r²SCAN run on Na9Li4Fe3Zr3Ti5O27 (space group P3) finished: magnetic moment per atom = 0.00 μB/atom
r²SCAN run on W26Bi (space group No. 229), NSP calculation finished: mass density = 18.99 g/cm^3, energy of cohesion = 7.62 eV per atom, DOS at the Fermi level = 0.382 per eV per atom
r²SCAN+DMFT at 600 K with a fixed double counting, paramagnetic run on CoPd3Se4 (space group No. 84), double counting: fixed, bands: r2scan, kelvin: 600 finished: E_g (DMFT, paramagnetic) = 0.0 eV, largest long-lived local moment of the paramagnet along a single axis from dynamical mean-field theory = 1.17 Bohr magnetons, largest instantaneous local magnetic moment along one axis from DMFT = 1.49 Bohr magnetons
r²SCAN+U run on Ti3SiO6 (space group P-1) finished: formation energy = -3.05 eV per atom
HSE06 run on Ti2VO6 (space group P42/mnm) finished: magnetic moment per atom = 0.00 μB/atom
r²SCAN+U run on ThVO3 (space group No. 62) finished: formation energy = -3.34 eV per atom
r²SCAN run on VW4Si3 (space group I4/mcm) finished: V/N = 13.9 A^3/atom
r²SCAN+DMFT at 600 K with a fixed double counting, paramagnetic run on V6SiC3 (space group No. 11) finished: E_g (DMFT, paramagnetic) = 0.0 eV, m*/m_DFT from DMFT = 1.20, instantaneous local moment (DFT+DMFT) = 1.78 Bohr magnetons, local magnetic moment at long times in dynamical mean-field theory = 0.12 Bohr magnetons